DFT results

compound, space group, theory, remark, formation energy [eV per atom]
Fe₂Co₄Ni, C2/m, PET-OMat-S (machine-learned potential), -, 0.02
Ta₃CN₂, Amm2, LDA, doubtful: it includes the strain energy of another functional's geometry, -1.30
Ga3PAsSb, P3m1, PBE, doubtful: it includes the strain energy of another functional's geometry, -0.24
CoAg₃, Pm3̄m, PBEsol, -, 0.38